Simulation summary

1. NiPd2Cu (P4/mmm): r²SCAN electrons per atom (filled shells, Ni 3d) 8.7, band centre from the Fermi level (filled shells, Ni 3d) -2.07 eV, electrons per atom (filled shells, Pd 4d) 9.4, band centre from the Fermi level (filled shells, Pd 4d) -2.99 eV, electrons per atom (filled shells, Cu 3d) 9.8, band centre from the Fermi level (filled shells, Cu 3d) -2.27 eV
2. Ti-Nb-Pt compound Ti6Nb5Pt (Immm, orthorhombic): r²SCAN electrons per atom (filled shells, Ti 3d) 2.8, band centre from the Fermi level (filled shells, Ti 3d) -1.35 eV, electrons per atom (filled shells, Nb 4d) 4.5, band centre from the Fermi level (filled shells, Nb 4d) -1.56 eV, electrons per atom (filled shells, Pt 5d) 8.8, band centre from the Fermi level (filled shells, Pt 5d) -4.26 eV